Simulation summary

transition-state theory on r2SCAN+rVV10 gives the reaction H2O(g) → OH* + H* (dissociative adsorption; OH goes to the Si atom and H to the Ge atom) at the two atoms of one dimer (bare Si and bare Ge) on clean Si(001)-2×1 (2.36 nm² cell) (remark: this method missed its lab check on barriers) a log10 r (r in s⁻¹ per free site), from the gas phase at 1 Torr and 600 °C of 4.8, a log10 r (r in s⁻¹ per free site), from the gas phase at 1 Torr and 800 °C of 4.4, a log10 r (r in s⁻¹ per free site), from the gas phase at 1 Torr and 1000 °C of 4.1, a log10 k_ads→TS (k in s⁻¹) at 400 °C of 9.6, a log10 k_ads→TS (k in s⁻¹) at 600 °C of 10.3 and a log10 k_ads→TS (k in s⁻¹) at 800 °C of 10.7.
r2SCAN+rVV10 predicts that the etch step (*Ge)GeF3 + HF(g) + HF(g) → *GeH + GeF4(g) + HF(g) (HF breaking the last Ge-Ge back bond, with a second HF as the proton's relay; once the site has reacted with 2 HF) on Ge(100)-(2×1), with one H on each dimer atom (1.28 nm² cell) (remark: its k-points omit Γ, so the gap may be too wide) has a theoretical E_g of the thin slab before reaction, surface states included of 1.48 eV.
r2SCAN on r2SCAN+rVV10 geometries predicts that a Hf atom (in C9H24HfN3; bonded to 3 N, and to Si of the surface) of the adsorbed product of the step Si-H* + Hf(NEtMe)4 → Si-Hf(NEtMe)3* + HNEtMe on hydrogen-passivated Si(111) surface with one H per outermost Si atom (θ = 0.87 nm⁻²) (remark: the product may have lower forms) has a ground-state partial charge on Hf from Bader analysis of 2.15 e, a q_Bader(Hf) with the core hole (hole charge included) of 1.99 e and an adsorbate's uptake of Bader electrons in response to core ionisation (overstates the charge transfer) of 0.43.
r2SCAN ΔSCF on r2SCAN+rVV10 geometries predicts that a surface Si atom (bonded to 4 O, and to O of the adsorbate; 1.5 Å below the adsorbate-free surface's top heavy atom) beside intact adsorbed EtOH on dried amorphous SiO2 surface with strained, exposed Si and a free OH density of 1.4 nm⁻² (θ = 0.69 nm⁻²) (remark: its lab check passed, but had no case like this; one small patch, and a learned potential made the glass; the surface is metastable, as it has a lower form) has an E_B(Si 2p3/2) (adsorbate-free surface E_vac = 0, calibrated to one experimental line) of 109.58 eV, a Si 2p3/2 relative binding energy (substrate line set to zero) of 0.77 eV, an initial-state contribution to the Si 2p3/2 core-level shift relative to the substrate peak of 0.93 eV and a ΔBE_final(Si 2p3/2) vs. substrate peak of -0.16 eV.
r2SCAN predicts that a suspended (111)-oriented film, 0.61 nm in thickness, of CoSi2 (space group No. 225) (6 atomic planes, both surfaces ending in Si 0.77 Å above the adjacent Co plane as cut, ordered N overlayer adsorbed on the upper surface at 8.2 atoms nm⁻², current in the [10-1] direction at 300 K, from atomic-sphere projections) (remark: the adsorbed layer is unstable against desorbing as molecules) has a G_layer/G_total (ballistic, layer 6 from the top, Si) of 7.0 %.
HSE06-D3(BJ)//r2SCAN+rVV10 predicts that a full inhibitor layer of butanoic acid (bound by nPrCOOH + OH* → C4H7O2* + H2O) on amorphous Al2O3 surface with an OH density of 7.2 nm⁻² (1.11 nm² supercell, coverage of 4.5 molecules/nm²) (remark: r2SCAN+rVV10 missed its lab check on layers' densities and losses; one patch of a glass that a learned potential made; the slab has a lower form) has a mean reaction energy per molecule of -0.58 eV and a reaction energy of putting back the most weakly held molecule of -0.52 eV.
LAK gives BaIn2Pt (space group No. 63) (crystal structure from r2SCAN, cell edges a, c, b in order of increasing length) a Sharvin conductance per unit area through the (001) plane of 0.366 ×10¹⁵ S/m², a Sharvin conductance per unit area through the (100) plane of 0.342 ×10¹⁵ S/m², a Sharvin conductance per unit area through the (010) plane of 0.301 ×10¹⁵ S/m², a Sharvin conductance per unit area through the (110) plane of 0.333 ×10¹⁵ S/m², a Sharvin conductance per unit area through the (101) plane of 0.340 ×10¹⁵ S/m² and a Sharvin conductance per unit area through the (011) plane of 0.367 ×10¹⁵ S/m².
r2SCAN + T-matrix and Boltzmann transport gives a molybdenum atom occupying a silicon lattice site in 4H-CSi (1×10²⁰ cm⁻³ neutral defects on silicon k sites in 4H, 2 unpaired spins each) (remark: this method missed its lab check; leaves out scattering by the defect's spin or reorientation) a mean defect scattering rate of 2 THz phonons of 0.99 ns⁻¹, a mean defect scattering rate of 3 THz phonons of 18 ns⁻¹, a mean defect scattering rate of 4 THz phonons of 260 ns⁻¹, a mean defect scattering rate of 6 THz phonons of 110 ns⁻¹, a mean defect scattering rate of 8 THz phonons of 72 ns⁻¹ and a mean defect scattering rate of 12 THz phonons of 73 ns⁻¹.
ωB97M-V//r2SCAN+rVV10 gives the ligand transfer F* + BCl3 → Cl* + BFCl2, which hands Cl to a top Zr atom (originally bonded to 6 F; already with 2 Cl in place of as many F) on β-ZrF4(100) (1.54 nm² cell) (remark: not checked against measurements; other bonds change too) a reaction energy at infinite separation of both reactants and products of -0.31 eV.
HSE06-D3(BJ)//r2SCAN+rVV10 gives the reaction N-SiH2(NEt2)* + NH2 → N-SiH(NEt2)* + NH3 (hydrogen abstraction by a radical; following N-H* + SiH2(NEt2)2 → N-SiH2(NEt2)* + HNEt2; the grafted Si is bonded to one NH of the surface) on β-Si3N4(0001) with NH2 at 6.0 × 10¹⁴ cm⁻² and NH at 6.0 × 10¹⁴ cm⁻² (computational cell spanning 1.50 nm^2) (remark: not checked against measurements; no other adsorption site was searched) a binding energy of the reactant to the surface (negative if bound) of -0.24 eV.
r2SCAN+rVV10 predicts that a short-circuited CoSi2(001)/Hf0.5Zr0.5O2(001)/CoSi2(001) capacitor with a ferroelectric Pca2_1 film and Si-terminated electrodes (4 cation planes thick, ordered alloy, fluorite-type CoSi2 strained to fit the film, abrupt single-domain model, polarization counted from cubic fluorite, at the interface that the polarization points away from) (remark: not checked against measurements; the electrode is strained by up to 5.1%) has an areal density of O(film)–Si(electrode) contacts of 7.6 per nm², a smallest interatomic separation between film-side O and electrode-side Si of 1.68 Å, a mean contact distance between the film's oxygen and the electrode's silicon atoms of 1.68 Å, an areal density of Zr(film)–Si(electrode) contacts of 7.6 per nm², a smallest interatomic separation between film-side Zr and electrode-side Si of 3.14 Å and a mean contact distance between the film's zirconium and the electrode's silicon atoms of 3.25 Å.
rev-vdW-DF2//r2SCAN+rVV10 gives the reaction Al (adatom) + Si (top layer) → Al (top layer) + Si (adatom) (incorporation of an adatom) on clean Si(001)-(2×1) (2.36 nm² simulation cell) (remark: not checked against measurements) an incorporation energy E_inc, negative for favourable incorporation of 0.01 eV.
RPBE on rescaled r2SCAN geometries gives a suspended (111)-oriented film, 1.11 nm in thickness, of Ir (space group No. 225) (5-atomic-layer slab, ordered O adsorption on the top side at a coverage of 7.8 × 10¹⁴ atoms/cm²) (remark: this method missed its lab check on elements' work functions) a mean work function φ (upper and lower surfaces) of 5.59 eV.
PBEsol gives P42/nmc tetragonal ZrO2, Fe on 6.25% of cation sites, compensating O vacancies on 1.56% of O sites (fully relaxed, single Zr30Fe2O63 SQS) (remark: the same calculation in r2SCAN+rVV10 missed its lab check) an energy referenced to the polar Pca21 structure of 4.5 meV per formula unit.
ωB97X-D3(BJ) predicts that the gas-phase reaction Si(CH3)2(N(CH3)2)2 + Si(OH)(NH2)3 → Si(CH3)2(N(CH3)2)(OSi(NH2)3) + HN(CH3)2 (second reactant: a molecular model of a silanol on nitride; surface modeled: silicon nitride) has a reacting Si-N bond length in reactant 1 of 1.73 Å, a Mayer's bond order for the reacting silicon-nitrogen bond in the first-listed reactant of 1.09, a Hirshfeld atomic charge on silicon in reactant 1 of 0.43 e, a bond distance d(H–O) (reactant 2, reacting bond) of 0.96 Å and a H–O Mayer bond order in the second reactant (reacting bond) of 0.94.
r2SCAN gives a Zn atom (neighbours O at 2.00, 2.01, 2.01 and 2.08 Å; H at 2.13 Å; nearest metal Zn at 2.91 Å; 2.13 Å from the defect) at interstitial H (charge 0; as H on metal; nearest metals Zn at 1.7 Å, Zn at 2.1 Å, Zn at 2.5 Å, Zn at 2.8 Å and Zn at 3.1 Å) in a-InZnO (In:Zn = 1:3) (remark: a learned potential made the glass; the structure isn't a minimum in HSE06; this form is never the stable one in HSE06) a site-projected s spin magnetisation (PAW sphere) of -0.004 electrons, a p spin population ρ_p inside the atom's PAW sphere of -0.001 electrons and a d component of the site-projected spin magnetisation (PAW sphere) of 0.021 electrons.
DD-PBE0 on HSE06 geometries gives a chromium atom occupying a gallium lattice site in wurtzite GaN (space group No. 186) (charge 0, spin 3/2, about C1 symmetry, nucleus: Ga with 4 N at 1.94 to 1.96 Å, 3.21 Å from the atom with the most spin) a ⁶⁹Ga nuclear quadrupole coupling eQV_zz/h of -3.26 MHz and a net unpaired spin inside the atomic Voronoi polyhedron of 0.007 electrons.
PBE0-D3(BJ)//ωB97X-D3(BJ) gives electron-impact dissociative attachment of GaI3 gas forming GaI2 and I⁻ (remark: not checked against measurements) a thermochemical threshold E_th(0 K) of -0.20 eV.
LAK ΔSCF on r2SCAN geometries gives the O atom (of those within 4 Å) whose 1s level changes most at an O vacancy holding one H (charge +1) in amorphous In-Ga-Zn oxide (In:Ga:Zn = 1:3:2) (remark: not checked against measurements; a learned potential made the glass) a 1σ width of the O 1s core-level shift (CLS) distribution for 17 sites of 0.46 eV.
r2SCAN gives MgO (space group No. 225) (fully relaxed (111)[11-2] shear deformation) a Mg-O bond length (most elongated bond of this type) under a shear strain of 0% of 2.098 Å, a Mg-O bond length (most elongated bond of this type) under a shear strain of 1.4% of 2.105 Å, a Mg-O bond length (most elongated bond of this type) under a shear strain of 3.5% of 2.118 Å, a Mg-O bond length (most elongated bond of this type) under a shear strain of 7% of 2.141 Å, a Mg-O bond length (most elongated bond of this type) under a shear strain of 10.5% of 2.166 Å and a Mg-O bond length (most elongated bond of this type) under a shear strain of 14% of 2.194 Å.
RPBE on rescaled r2SCAN geometries gives C migration by the interstitial mechanism in Cu (space group Fm-3m) (remark: the same calculation in r2SCAN missed its lab check on diffusivities) a classical energy barrier to three-dimensional migration (no ZPE) of 1.05 eV and a 3D diffusion barrier with r2SCAN zero-point correction of 1.02 eV.
transition-state theory on ωB97M(2)//PBE0-D3(BJ) predicts that the gas-phase reaction ZnHCl → Zn + HCl (remark: not checked against measurements; the program warned about an electronic state) has a log10 k_uni (s⁻¹) in the high-pressure limit at 200 °C of -18.9, a log10 k_uni (s⁻¹) in the high-pressure limit at 300 °C of -13.1 and a log10 k_uni (s⁻¹) in the high-pressure limit at 400 °C of -9.0.
PBEsol ΔSCF on r2SCAN geometries gives a silicon atom occupying a gallium lattice site paired with a hydrogen interstitial defect in beta-Ga2O3 (space group No. 12) (charge 0, on the Ga site with 4 O at 1.84 to 1.87 Å, atom: Ga with 1 H at 1.74 Å and 4 O at 1.86 to 1.93 Å, 1.7 Å from the defect) (remark: such values missed their lab check, which had only other elements) a Ga 2p BE shift referenced to the same crystallographic site in the pristine host of -0.24 eV and a ΔE_B(Ga 2p) relative to the perfect-crystal Ga site average of -0.17 eV.
harmonic transition-state theory on RPBE//rev-vdW-DF2 gives the reaction cyclo[C(CCH)CCHCHCHCH]* → cyclo[C(C)CCHCHCHCH]* + CH* on Mo(110) precovered with 10.7 O per nm² (periodic surface cell of 1.12 square nanometres) (remark: the layer rearranges into a higher form than its reference, and a lower one may exist; the layer has a lower arrangement that the search missed; the barrier may be too high, as the path starts above the reactants' lowest state) a log10 k_fwd (s⁻¹) at 200 °C of -5.5, a log10 k_fwd (s⁻¹) at 300 °C of -2.3 and a log10 k_fwd (s⁻¹) at 400 °C of -0.1.